Simulation summary

## tetragonal CuCo4 [I4/m]
PET-OMat-S (machine-learned potential) results
atomic volume: 11.0 Å³/atom

## orthorhombic Nb11V [Cmmm]
PBEsol results
atomic volume: 17.2 Å³/atom